First-principles data

Q: What does DFT-r2SCAN give for alpha-Bi2Rh ((001) in-plane biaxial strain of +1.5%)?
A: The longest Rh bond length in the first coordination shell is 2.802 Å and the strain perpendicular to the (001) plane is -1.158 %.

Q: What does DFT-PBE give for RuRhCo2 (C2/m) (+1% biaxial strain in the (100) plane)?
A: The longest Rh bond length in the first coordination shell is 2.657 Å and the strain perpendicular to the (100) plane is -0.476 %.

Task: estimate the DFT-PBE result for the Ru-Rh-Co-Al compound Ru2Rh3CoAl6 (Pmmm) (-1% uniaxial strain parallel to [001]).
Answer: longest Rh bond length in the first coordination shell 3.008 Å and average Poisson strain 0.261 %

Task: estimate the DFT-PBEsol result for the Rh-Co compound RhCo11 (Pmm2) ((100) in-plane biaxial strain of +3%).
Answer: longest Rh bond length in the first coordination shell 2.577 Å and strain perpendicular to the (100) plane -2.080 %